clean W(110) surface, reaction HfCp(NMe2)3 → C11H22HfN3* + H* (by C-H scission; HfCp(NMe2)3 = (cyclopentadienyl)tris(dimethylamido)hafnium) at a full inhibitor layer of butyl(dimethylamino)dimethylsilane (bound by SiMe2(nBu)(NMe2) → SiC8H20N* + ½ H2; 2.0 per nm²), less one molecule per cell,, 1.48 nm² of surface per supercell / r2SCAN+rVV10 (remark: not checked against measurements) / energy change of reaction from isolated reactants to adsorbed products: -2.28 eV